Simulation summary

Within the study of adsorption in HSE06+D4 (starting from r2SCAN's structures), the dolomite-type SrSnB2O6 (10-14) surface [R-3] is found to have an adsorption energy E_ads of CO calculated using HSE06 with the D4 dispersion correction of -0.32 eV.
Within r2SCAN meta-GGA, Ni3CoFe [Cm] is found to have a G of 95 GPa and a Young modulus of 248 GPa.
A neutral Te vacancy (V_Te) in OsSbTe [P21/c] was studied in r2SCAN+rVV10, where its change in net spin moment caused by a single vacancy equals 0.00 μB.
Within r2SCAN meta-GGA, Cu3Pd2Ca [Cmmm] is found to have an E_form of -0.4 eV/atom.
Within r2SCAN+rVV10, the potassium tetraselenotungstate (210) surface [Pnma] is found to have a surface energy σ of 0.2 J m⁻².
Within HSE06 hybrid DFT, K2NiF4-type MgRb2F4 [I4/mmm] is found to have a calculated bandgap of 8.6 eV.
In8MgCu7Te16 [I-4] was studied in HSEsol, where its E_form equals -0.4 eV/atom.
Within r2SCAN meta-GGA, the Bi3Ba5O (100) surface [I4/mcm] (remark: on (100), C next to Ba, H to Ba and Bi) is found to have a r²SCAN barrier height ΔE‡ for dissociating adsorbed CH4 of 1.49 eV, a kinetic barrier to dissociative adsorption of CH4 gas with the r2SCAN meta-GGA of 1.333 eV and a r2SCAN TS energy for CH4 dissociation relative to the gas-phase molecule and clean surface of 1.33 eV.
the Hf6N5 (10-1) surface [C2/m] was studied in r2SCAN meta-GGA, where its work function equals 2.7 eV.
The (100) surface of PdSiSe3 [C2/m] (slab: large) was studied in learned potential, on a structure that it relaxed and DFT didn't, where its ΔE_O* (MLFF energy and relaxation, not DFT-relaxed) equals 0.59 eV, its E_ads of CO (MLIP energy and geometry, no DFT relaxation) equals -0.16 eV and its machine-learning force field (MLFF) ΔE_ads(O) − ΔE_ads(CO) after MLFF relaxation with no DFT refinement equals 0.74 eV.
BaP10 [Cmc21] was studied in HSE06 hybrid DFT, where its calculated smallest direct gap equals 2.03 eV, its calculated band gap with SOC equals 1.96 eV and its density equals 2.94 g/cc.
Within r2SCAN meta-GGA, IrSr2 [Fm-3m] is found to have a volume of 31 Å3/atom.